Simulation summary

Calculations on SiH3BrClF [Pnma] with r2SCAN+rVV10 (remark: doubtful) yield an average electron effective mass of 3.44 m_e.
Calculations on C6H12O6Re2S2 [P-1] (at p = 2 GPa) with rVV10 (remark: doubtful) yield an average electron effective mass of 2.67 m_e.
Calculations on RbKGeF6 [P312] with r2SCAN yield an average electron effective mass of 0.63 m_e.
Calculations on SbS2 [C2/m] ((001) biaxial strain, ε∥ = +3%, ε⊥ = 0) with LDA yield an average electron effective mass of 0.76 m_e.
With rVV10, we obtain for C2H4N2Se2 [P2_1/c] an average electron effective mass of 1.10 m_e.
Calculations on NaAg2AlF6 [Fm-3m] (at p = 4.5 GPa) with r2SCAN yield an average electron effective mass of 0.48 m_e.
Calculations on C28H14O6 [P21/c] with rVV10 (remark: doubtful: the cell isn't fully relaxed) yield an average electron effective mass of 2.45 m_e.
Calculations on Cu3TaSe4 [I-42m] with vdW-DF2 (remark: doubtful) yield an average electron effective mass of 0.46 m_e.
With r2SCAN, we obtain for rutile TiO2 [P4_2/mnm] an average electron effective mass of 0.88 m_e. In the lab, TiO2 (anatase, I41/amd) shows an electron mass of 1 m_e (approximate).
Calculations on spinel ZnGa2O4 with PBEsol yield an average electron effective mass of 0.24 m_e.
Calculations on ZnSe [R-3m] with LAK yield an average electron effective mass of 0.23 m_e. Measurements on ZnSe (zincblende, F-43m) find an electron mass of 0.17 m_e (300 K, density-of-states).
With HSE06, we obtain for Cu3PSe4 [I-42m] (remark: doubtful) an average electron effective mass of 0.15 m_e.
With PBEsol, we obtain for Hg3HfSe2Br6 [P2_1/c] (remark: doubtful) an average electron effective mass of 0.40 m_e.
Calculations on C17H22B10 [P-1] (at p = 0.5 GPa) with LDA yield an average electron effective mass of 4.51 m_e.
Calculations on Sc3Ga2Al3P8 [Cmm2] ((001) in-plane biaxial strain of -0.8%) with TPSS yield an average electron effective mass of 0.36 m_e.
Calculations on SnGe4SiN8 [Pm] ([100]–[010] shear strain: +1.8%) with r2SCAN yield an average electron effective mass of 0.27 m_e.
With rVV10, we obtain for Pb2CdO2I2 [C2/m] an average electron effective mass of 0.44 m_e.
With PBEsol, we obtain for SrMgYTaO6 [F-43m] (with the lattice vectors of BaMgYTaO6) an average electron effective mass of 0.86 m_e.
Calculations on NaLiZnS2 [P3m1] ((0001) in-plane biaxial strain of -0.75%) with rSCAN yield an average electron effective mass of 0.23 m_e.
With GLLB-SC, we obtain for CO2-III [Cmce] (+2.4% strain along [100], no Poisson relaxation) an average electron effective mass of 0.76 m_e.
With r2SCAN, we obtain for Sr2PI [R-3m] an average electron effective mass of 0.45 m_e.
With HSE06, we obtain for Cs2SiH6 [Fm-3m] ([001] axis strained uniaxially by -1%) an average electron effective mass of 0.43 m_e.
With rVV10, we obtain for C4H20Cl6Ir2O6 [P-1] ((001) in-plane biaxial strain of -1.6%) (remark: doubtful) an average electron effective mass of 3.61 m_e.
With PBEsol, we obtain for MgCd4S4Te [I-4m2] an average electron effective mass of 0.12 m_e.